Compound; Symmetry; Theory; net magnetization [μ_B/atom]
RbNaBi2O4; C2; DFT-r2SCAN; 0.00